Simulation summary

compound	symmetry	system	method	remark	result
Ga2Ge3Si31	Fmm2, #42	intermediate defect pair	SevenNet-l3i5 (machine-learned potential)	-	pairwise interaction energy ΔE_int (positive = repulsive) 0.072 eV
FeGeHf(001) surface	P4/nmm, #129	6.2-Å-thick slab	HSE06+BSE	-	exciton binding energy (lowest direct state) 0.300 eV; lowest dipole-allowed exciton energy 0.840 eV
CrF6Hg	R-3, #148	Cd incorporated on the Hg sublattice, 1 out of 4	OFR2	-	M_tot per cell 8 μB; largest local spin magnetic moment μ_spin 2.004 μB
CuIn2Pt9	P4/mmm, #123	neutral interstitial C, 24 atoms/cell	r²SCAN	-	reflectance R at λ = 589 nm 65.72 %; index of refraction n for 589 nm light 2.862; Im(ñ) at 589 nm 4.299; index of refraction n for 193 nm light 1.778; Im(ñ) at 193 nm 1.665
TaIrCuNi3	R3m	-	LAK	doubtful: it includes the strain energy of another functional's geometry	ΔEf -0.18 eV per atom
AsSr(100) surface	Immm, #71	6.9-Å-thick slab	r²SCAN	-	ionisation energy 2.96 eV
In2AlN3	I-4m2	(100) surface, 10.1 Å film	HSE12	-	computed smallest valence-to-conduction band gap at the same k-point 1.969 eV
AsNa5O4Te	P4/nmm, #129	-	HSE	doubtful	harmonic mean of the directional hole effective masses 1.735 m_e
AgAuIn(110) surface	I4mm, #107	12.6-Å-thick slab	MVS	-	N(E) within ~0.2 eV of EF 0.315 states/eV per atom
CNNbZr	P3m1, #156	Pb incorporated on the Zr sublattice (site 3 of 3), 1 out of 12	r²SCAN	-	substitution energy 6.79 eV
HKO(010) surface	P21/c, #14	7.9-Å-thick slab	r²SCAN	-	electron affinity χ 0.67 eV
NiSi2	Fm-3m	neutral Si vacancy, 24-atom cell	r²SCAN	-	average outward movement of the atoms coordinating the defect site 0.050 Å; maximum change in position of a host atom 0.058 Å
InSn3Bi	P21/m	(001) surface, 8.7 Å film	LDA	doubtful: it includes the strain energy of another functional's geometry	specific surface energy 0.45 J/m²
Al2Ti5Zn	C2/m, #12	Pb incorporated on the Al sublattice, 1 out of 8	HSE	-	N(E) within ~0.4 eV of EF 0.713 states/eV per atom
Nb2V3Mo2	R-3m	(0001) surface, 6.2 Å film	r²SCAN	-	specific surface energy 2.72 J/m²
CN4NbW4	P3m1, #156	O incorporated on the N sublattice (site 2 of 4), 1 out of 16	r²SCAN	-	substitution energy -0.63 eV
face-centered cubic zirconium	-	-	r²SCAN	-	lattice constant a 4.529 Å
cubic tripotassium bismuthide	Fm-3m, #225	neutral interstitial Cu, 32-atom supercell, K-rich conditions	AM05	doubtful: it includes the strain energy of another functional's geometry	energy of formation 2.04 eV
C3Hf3N2Nb2	I4/mmm, #139	-	MACE-MPA-0 (machine-learned potential)	without LO-TO splitting	top zone-centre optical mode 572 cm⁻¹
Hf4BiAsP2	P-6m2	(11-20) surface, 3.7 Å film	HISS	-	work function Φ 4.56 eV
P3RbZn4	R-3m, #166	Te incorporated on the P sublattice (4-fold site), 1 out of 12	r²SCAN	-	substitution energy 0.34 eV
PPd8Si2(110) surface	C2/m, #12	11.6-Å-thick slab	GGA-PBEsol	-	specific surface energy 1.77 J/m²
In2Se (diindium selenide)	P63/mmc, #194	Cd incorporated on the In sublattice, 1 out of 16	TM	doubtful: it includes the strain energy of another functional's geometry	substitution energy 0.02 eV
As2InP4Se12Tl	P1, #1	-	r²SCAN	-	harmonic mean of the directional hole effective masses 0.896 m_e; mixing enthalpy with respect to P21 TlAsP2Se6 and P21 InAsP2Se6 0.141 meV per atom